Simulation summary

We ran PBEsol ΔSCF on HSE06 geometries on a Ga atom (bonded to 3 O at 1.91 to 2.00 Å and 1 In at 2.96 Å; 1.6 Å from the defect's centre; 6.6 Å into the amorphous InGaZnO4 from the interface) at an O vacancy (charge 0; 6.5 Å into the amorphous InGaZnO4 from the interface) in a stack of amorphous HfO2/amorphous InGaZnO4 heterostructure (remark: atoms' shifts narrowly missed their lab check; one small model of the interface) and found that its EB − ⟨EB⟩ for Ga 2p (average taken inside the amorphous InGaZnO4 without the defect) is -0.12 eV, its ΔE_init(Ga 2p) relative to the mean binding energy inside defect-free a-InGaZnO4 is 0.50 eV and its final-state shift ΔEFS(Ga 2p) vs. the mean line inside a-InGaZnO4 without the defect is -0.62 eV.
We ran r2SCAN with spin–orbit coupling + Boltzmann transport with a constant mean free path on Ca5Pt2 (C2/c) (r²SCAN geometry, b < c < a setting) (remark: the same calculation in r2SCAN missed its lab check) and found that its low-field ordinary Hall constant at 295 K, averaged over field directions (positive if hole-like) is -3.05 ×10⁻¹⁰ m³/C.
When Sb on As's site in cubic BAs (F-43m) (neutral, 1e20 defects/cm³) is calculated with HSE06 (partly with r2SCAN force constants) + T-matrix and Boltzmann transport (remark: the same calculation in r2SCAN missed its lab check), the lattice thermal conductivity κL at room temperature for a boundary mean free path of 20 nm is 21.3 W m-1 K-1, the lattice thermal conductivity κL at room temperature for a boundary mean free path of 100 nm is 65.5 W m-1 K-1 and the lattice thermal conductivity κL at room temperature for a boundary mean free path of 1000 nm is 148 W m-1 K-1.
We ran transition-state theory on optB88-vdW//r2SCAN+rVV10 on the reaction Hf(OiPr)4 → Hf(OiPr)3* + OiPr* (Hf(OiPr)4 = tetraisopropoxohafnium) on a-Al2O3 with an OH site density of 7.2 sites/nm² (cell footprint 2.22 nm², gas pressure set to 10 Pa) (remark: r2SCAN+rVV10 missed its lab check on sticking probabilities; a higher saddle may lie on the way; an unconfirmed saddle; includes a surface proton's move; one patch of a glass that a learned potential made; other bonds change too; the saddle may be that of another motion; the slab has a lower form; with estimated vibrations) and found that its base-10 logarithm of the unimolecular rate constant from the adsorbed state in s⁻¹ at 250 °C is 11.3.
We ran LAK on r2SCAN geometries on an In atom (neighbours O at 2.08, 2.15, 2.18, 2.20, 2.26 and 2.31 Å; nearest metal Zn at 3.03 Å; 4.94 Å from the defect) at an O vacancy (charge +1; the missing O was bonded to 4 In; nearest metals In at 2.0 Å, In at 2.3 Å, In at 2.4 Å, In at 2.8 Å and Zn at 3.7 Å) in In-Zn-O in the amorphous phase (In:Zn at. ratio 2:1) (remark: not checked against measurements; a learned potential made the glass; the structure isn't a minimum in HSE06; it may ionize in a larger cell; the isotropic part lacks core polarization; this form is never the stable one in HSE06) and found that its isotropic part of the ¹¹⁵In hyperfine tensor is 51.8 MHz, its smallest-magnitude principal value of the ¹¹⁵In hyperfine tensor is 51.1 MHz, its middle eigenvalue of the In-115 hyperfine matrix (ordered by magnitude) is 51.5 MHz and its largest-magnitude principal value of the ¹¹⁵In hyperfine tensor is 52.9 MHz.
When Co(0001) with adsorbed Si(CH3)3 is calculated with rev-vdW-DF2, the net charge of the adsorbed species by Bader analysis is 0.00 e, the work function change upon adsorption at one adsorbate per 0.85 nm² is -0.63 eV and the maximum harmonic vibrational wavenumber of the adsorbate is 3017 cm-1.
When an O vacancy (charge +1; the missing O was bonded to 2 Ga and 1 Zn; nearest metals Zn at 1.9 Å, Ga at 2.1 Å, Ga at 2.3 Å, Ga at 3.2 Å and Zn at 3.2 Å) in amorphous Ga-Zn oxide (Ga:Zn = 1:1) is calculated with r2SCAN (remark: not checked against measurements; a learned potential made the glass; it may ionize in a larger cell; this form is never the stable one in HSE06), the second-moment width √M2 of the full In, Ga and H ESR hyperfine envelope is 7.3 mT, the square root of the second central moment of the full EPR spectrum due to In, Ga and H hyperfine interactions without the nucleus contributing most is 6.3 mT and the normalized participation ratio of the spin density (~160-atom cell) is 0.062.
When an O atom (bonded to 4 Zn; 3.17 Å from the defect) at an O vacancy (charge +2; the missing O was bonded to 1 In and 3 Zn; nearest metals In at 2.1 Å, Zn at 2.3 Å, Zn at 2.7 Å, Zn at 3.1 Å and Zn at 3.2 Å) in In-Zn-O in the amorphous phase (In:Zn at. ratio 1:3) is calculated with LAK on r2SCAN geometries (remark: such values missed their lab check; a learned potential made the glass; the sign means little, as η is near 1), the ¹⁷O C_Q is -2.22 MHz.